Y2SeS2 (Immm), at 600 K by r²SCAN+rVV10 -> lattice thermal conductivity within one 100 nm grain (a) 3.5 W/(m K), lattice thermal conductivity within one 100 nm grain (b) 2.9 W/(m K), lattice thermal conductivity within one 100 nm grain (c) 1.5 W/(m K)
Ba3B2S6 (C2/c), at 600 K by r²SCAN+rVV10 -> lattice thermal conductivity within one 100 nm grain (a) 0.88 W/(m K), lattice thermal conductivity within one 100 nm grain (b) 0.77 W/(m K), lattice thermal conductivity within one 100 nm grain (c) 0.67 W/(m K)
ordered K0.5Li0.5MnSi2O6 (C2/m), at 300 K by r²SCAN+U -> lattice thermal conductivity within one 100 nm grain (a) 7.3 W/(m K), lattice thermal conductivity within one 100 nm grain (b) 7.5 W/(m K), lattice thermal conductivity within one 100 nm grain (c) 0.80 W/(m K)
AgAl5Se8 (P-42m), at 300 K by r²SCAN+rVV10 -> lattice thermal conductivity within one 100 nm grain (a) 2.6 W/(m K), lattice thermal conductivity within one 100 nm grain (b) 2.6 W/(m K), lattice thermal conductivity within one 100 nm grain (c) 0.41 W/(m K)